Calculated properties

According to DFT-HSE06, an As substitutional on N in aluminum nitride (charge +2, spin 1, about Cs symmetry, nucleus: Al with 4 N at 1.85 to 2.15 Å, 1 As at 2.49 Å and 3 Al at 2.62 Å, 2.49 Å from the atom with the most spin) (remark: the isotropic part lacks core polarization) has a smallest-magnitude principal value of the ²⁷Al hyperfine tensor of -16.6 MHz, a ²⁷Al principal hyperfine constant Aii (middle in magnitude) of -23.0 MHz and a ²⁷Al principal hyperfine constant Aii (largest in magnitude) of -23.7 MHz.
At the DFT-HSE06 level, a defect pair of an Al monovacancy and a Ge substitutional on Al in alpha-aluminum oxide (charge 0, spin 1, about C1 symmetry, nucleus: Al with 6 O at 1.79 to 2.04 Å, 1.94 Å from the atom with the most spin, mean of 2 alike) (remark: the ground state is unsure; the isotropic part lacks core polarization) shows a smallest-magnitude principal value of the ²⁷Al hyperfine tensor of -6.61 MHz, a ²⁷Al principal hyperfine constant Aii (middle in magnitude) of -8.53 MHz and a ²⁷Al principal hyperfine constant Aii (largest in magnitude) of -8.75 MHz.